Calculations on Pd6Pt2Au3 (space group P-1, No. 2) with DFT-r2SCAN yield a field gradient Vzz (Pt) of -4.00 ×10²¹ V/m² and a field gradient's asymmetry (Pt) of 0.15.